Computed values

With r2SCAN with semicore states, we obtain for an O atom (bonded to 2 In and 1 Zn at 1.87 to 2.08 Å) in reduced-density amorphous InGaZnO4 (ρ = 5.53 g cm⁻³) (quenched, defect-free, sample ID 6) (remark: such values missed their lab check; a learned potential made the glass) a ¹⁷O quadrupolar coupling constant C_Q of 4.55 MHz.

Calculations on an O atom (bonded to 1 In, 1 Ga and 2 Zn; 2.75 Å from the defect) at an O vacancy holding one H (charge +1; as H on metal; the missing O was bonded to 1 In and 2 Ga; nearest metals Ga at 1.8 Å, In at 2.2 Å, Ga at 2.9 Å, Ga at 3.4 Å and Ga at 3.6 Å) in amorphous In-Ga-Zn oxide (In:Ga:Zn = 2:3:1) with LAK on r2SCAN geometries (remark: such values missed their lab check; a learned potential made the glass; includes a lasting rearrangement of the glass) yield a ¹⁷O quadrupolar coupling constant C_Q of 4.29 MHz.

With LAK on r2SCAN geometries, we obtain for an O atom (neighbours Ga at 1.85 Å (which has 4 O), Ga at 1.88 Å (3 O), Zn at 2.18 Å (5 O); 2.71 Å from the defect) at an O vacancy (charge 0; the missing O was bonded to 3 Ga; nearest metals Ga at 1.5 Å, Ga at 1.9 Å, Ga at 2.5 Å, Ga at 3.1 Å and Ga at 3.5 Å) in a-GaZnO (Ga:Zn = 5:1) (remark: such values missed their lab check; a learned potential made the glass; the sign means little, as η is near 1) a ¹⁷O quadrupolar coupling constant C_Q of -3.53 MHz and an electric field gradient asymmetry parameter of 0.99.

With r2SCAN with semicore states, we obtain for an O atom (bonded to 3 In and 1 Ga at 1.89 to 2.45 Å) in a-InGaO (In:Ga = 3:1) (quenched, defect-free, sample ID 4) (remark: such values missed their lab check; a learned potential made the glass) a ¹⁷O quadrupolar coupling constant C_Q of 3.72 MHz.

With HSE06 on r2SCAN geometries, we obtain for an O atom (bonded to 2 In and 1 Ga at 1.87 to 2.15 Å) in amorphous In-Ga-Zn oxide (In:Ga:Zn = 2:2:1) (defect-free, quenched sample 2) (remark: such values missed their lab check; a learned potential made the glass) a ¹⁷O quadrupolar coupling constant C_Q of 6.42 MHz.

Calculations on an O atom (neighbours Ga at 1.86 Å (which has 4 O), Ga at 1.93 Å (4 O), Ga at 1.94 Å (4 O); 2.1 Å from the defect) at an O vacancy (charge +2; the missing O was bonded to 3 Ga; nearest metals Ga at 2.0 Å, Ga at 2.2 Å, Ga at 2.3 Å, Ga at 3.2 Å and Ga at 3.9 Å) in a-InGaO (In:Ga = 1:5) with HSE06 on r2SCAN geometries (remark: such values missed their lab check; a learned potential made the glass) yield a ¹⁷O quadrupolar coupling constant C_Q of 6.43 MHz and an electric field gradient asymmetry parameter of 0.43.

Calculations on an O atom (bonded to 3 In and 1 Zn; 2.97 Å from the defect) at an O vacancy holding one H (charge +1; as H on metal; the missing O was bonded to 4 In; nearest metals In at 1.9 Å, In at 2.2 Å, In at 2.5 Å, Zn at 2.9 Å and In at 2.9 Å) in amorphous In-Zn oxide (In:Zn = 1:2) with r2SCAN (remark: such values missed their lab check; a learned potential made the glass) yield a ¹⁷O quadrupolar coupling constant C_Q of 2.60 MHz and an electric field gradient asymmetry parameter of 0.52.

Calculations on an O atom (bonded to 3 In and 1 Zn; 2.60 Å from the defect) at an O vacancy holding two H (charge 0; as two H on metals; the missing O was bonded to 4 In and 1 Zn; nearest metals Zn at 1.7 Å, In at 2.4 Å, In at 2.6 Å, In at 2.7 Å and In at 2.7 Å) in a-InZnO (In:Zn = 5:1) with HSE06 on r2SCAN geometries (remark: such values missed their lab check; a learned potential made the glass) yield a ¹⁷O quadrupolar coupling constant C_Q of -2.16 MHz.

With LAK on r2SCAN geometries, we obtain for an O atom (bonded to 3 In and 1 Ga; 3.97 Å from the defect) at interstitial H (charge -1; as a hydroxyl; nearest metals Ga at 2.5 Å, In at 2.7 Å, Ga at 2.8 Å, In at 3.1 Å and Ga at 3.3 Å) in amorphous In-Ga oxide (In:Ga = 1:1) (remark: such values missed their lab check; a learned potential made the glass; it may ionize in a larger cell; metals trap two of the electrons, and in HSE06 such forms are almost never as stable as charge +1; includes a lasting rearrangement of the glass; the sign means little, as η is near 1) a ¹⁷O quadrupolar coupling constant C_Q of -2.88 MHz.

Calculations on an O atom (bonded to 2 In and 1 Zn; to 2 In and 2 Zn without the defect; 2.88 Å from the defect) at an O vacancy holding two H (charge 0; as two H on metals; the missing O was bonded to 2 In and 1 Ga; nearest metals In at 1.8 Å, Ga at 2.1 Å, In at 2.4 Å, Ga at 3.1 Å and Zn at 3.4 Å) in amorphous In-Ga-Zn-O (In:Ga:Zn = 3:1:2) with HSE06 on r2SCAN geometries (remark: such values missed their lab check; a learned potential made the glass; includes a lasting rearrangement of the glass; the sign means little, as η is near 1) yield a ¹⁷O quadrupolar coupling constant C_Q of 5.26 MHz.

With LAK on r2SCAN geometries, we obtain for an O atom (bonded to 3 Ga; 3.51 Å from the defect) at an O vacancy holding one H (charge -1; as H on metal; the missing O was bonded to 4 Ga; nearest metals Ga at 1.2 Å, Ga at 1.5 Å, Ga at 3.2 Å, Ga at 3.4 Å and Ga at 3.4 Å) in am-Ga2O3 (remark: such values missed their lab check; a learned potential made the glass; metals trap two of the electrons, and in HSE06 such forms are almost never as stable as charge +1) a ¹⁷O quadrupolar coupling constant C_Q of 3.81 MHz.

With HSE06 on r2SCAN geometries, we obtain for an O atom (bonded to 3 In and 1 Zn at 1.97 to 2.32 Å) in amorphous In-Ga-Zn-O (In:Ga:Zn = 2:1:2) (quenched, defect-free, sample ID 2) (remark: such values missed their lab check; a learned potential made the glass) a ¹⁷O quadrupolar coupling constant C_Q of -1.14 MHz.